hybrid DFT (HSE06) predicts that an O vacancy with added NH near the interface of amorphous SiO2 on amorphous InGaZnO4 (model 2) (0.5 Å into the amorphous InGaZnO4 from interface 2) (remark: one site in one model; the passivant doesn't stay bonded at the defect) has a net spin moment (charge state +2) of 0.00 μB.
hybrid DFT (HSE06) gives trivalent Si center back-bonded to two Si atoms and one O atom near the interface of Si(001)/SiO2/Al2O3 (0.6 Å into the Si from interface 1, the upper (001) face of Si against SiO2) (remark: one site in one model) a net spin moment (charge state -1) of 0.00 μB, a length of the Si atom's shortest bond, to O (charge state -1) of 1.704 Å and an intrinsic atomic orbital (IAO) charge of the Si atom (charge state -1) of 0.20 e.
hybrid DFT (HSE06) predicts that the (Ge)(O)(Si)Si• center plus S near the interface between HfO2/SiO2 and Si0.75Ge0.25(001) epitaxially strained to Si (0.6 Å into the Si0.75Ge0.25 from interface 1, the upper (001) face of Si0.75Ge0.25 against SiO2) (remark: one site in one model) has a net spin moment (charge state -1) of 0.00 μB, a length of the S atom's shortest bond, to Si (charge state -1) of 2.04 Å and an intrinsic atomic orbital (IAO) charge of the S atom (charge state -1) of -0.67 e.
hybrid DFT (HSE06) gives interstitial C near the interface of SiO2 on the polar faces of 4H-SiC (2.2 Å into the amorphous SiO2 from interface 2, the C face, (000-1), of 4H-SiC against SiO2, bonded to 2 O + 1 Si at charge +2, bonded to 1 O + 2 Si at charge -2) (remark: one site in one model) a net spin moment (charge state -2) of 0.00 μB, a length of the C atom's shortest bond, to O (charge state -2) of 1.491 Å and an intrinsic atomic orbital (IAO) charge of the C atom (charge state -2) of -0.80 e.
hybrid DFT (HSE06) gives an adatom of Ag on free-standing monolayer 2H-WSe2 (remark: such sites, shapes and spins missed their lab check) a net spin moment (charge +1) of 0.0 μB, a distance from the Ag atom to its nearest neighbour, Se (charge +1) of 2.78 Å, a height of the Ag atom above the sheet's outer atomic plane (charge +1) of 2.02 Å, a Bader charge of the Ag atom (charge +1) of 0.54 e, a net spin moment (charge 0) of 1 μB and a distance from the Ag atom to its nearest neighbour, Se (charge 0) of 3.01 Å.
hybrid DFT (HSE06) predicts that a vacant O site with NH introduced, near the interface of amorphous Al2O3 on amorphous InGaZnO4 (1.5 Å into the amorphous InGaZnO4 from interface 1) (remark: one site in one model; the passivant doesn't stay bonded at the defect) has a net spin moment (charge state +4) of 2 μB and a largest Hirshfeld spin of one atom, on N (charge state +4) of 1.00 μB.
hybrid DFT (HSE06) gives a Si dangling bond (backed by three O) near the interface of SiO2 on Si(001) under 1.5% biaxial tension (3.6 Å into the amorphous SiO2 from interface 2) (remark: one site in one model) a net spin moment (charge state +1) of 0.00 μB, a length of the Si atom's shortest bond, to O (charge state +1) of 1.552 Å and an intrinsic atomic orbital (IAO) charge of the Si atom (charge state +1) of 1.93 e.
hybrid DFT (HSE06) predicts that interstitial silver near the interface between amorphous HfO2 and the underlying amorphous In3GaZn2O8 (0.5 Å into the amorphous In3GaZn2O8 from interface 2, bonded to 4 O at charge +3, bonded to 3 O + 1 Zn at charge +1) (remark: one site in one model) has a net spin moment (charge state +3) of 0.00 μB, a length of the Ag atom's shortest bond, to O (charge state +3) of 1.945 Å and an intrinsic atomic orbital (IAO) charge of the Ag atom (charge state +3) of 1.30 e.
hybrid DFT (HSE06) gives an O vacancy with 2 N in place of 2 O beside it near the interface of amorphous Al2O3 on amorphous InGa3Zn2O8 (0.3 Å into the amorphous InGa3Zn2O8 from interface 1) (remark: one site in one model) a net spin moment (charge state +2) of 0.00 μB.
hybrid DFT (HSE06) gives a Si dangling bond (backed by three Si) near the interface of Al-doped HfO2/SiO2 on Si(001) (0.7 Å into the Si from interface 1, the upper (001) face of Si against SiO2) (remark: one site in one model) a net spin moment (charge state -1) of 0.00 μB, a length of the Si atom's shortest bond, to Si (charge state -1) of 2.354 Å and an intrinsic atomic orbital (IAO) charge of the Si atom (charge state -1) of -0.33 e.
HSE06-D3(BJ) on r²SCAN+rVV10 geometries gives one Si atom on free-standing pristine monolayer h-BN (where it lands) a net spin moment of 2 μB and a calculated gap between the filled and empty levels at Γ (in a periodic sheet of 72 atoms) of 2.50 eV.
hybrid DFT (HSE06) gives a near-interface As vacancy at Al2O3 on cation-terminated In0.5Ga0.5As(001) (1.9 Å into the In0.5Ga0.5As from interface 2, the lower cation-terminated (001) face of In0.5Ga0.5As against Al2O3, at a site bonded to 2 Ga + 2 In) (remark: one site in one model; the defect moves or rebonds away from this site) a net spin moment (charge state +3) of 0.00 μB and a shortest distance across the vacancy, In-In (charge state +3) of 4.26 Å.